First-principles data

Compound & Space group & Case & Theory & Minimum F-Co distance [Å] & Displacement of F from the ideal lattice site [Å] \\
\hline
Co & Fm$\bar{3}$m & Mn-F pair (Mn on Co's site and F off-centre on a vacant Co site), cell with 108 lattice sites, actual separation 4.25 Å, nominal site separation 3.51 Å, no bridging host atom, F 4-fold coordinated to Co & r²SCAN & 2.09 & 0.74 \\